DFT results

Q: What does r2SCAN give for AgAuIn₂ (P3̄m1)?
A: The ΔHf is -0.2 eV atom⁻¹.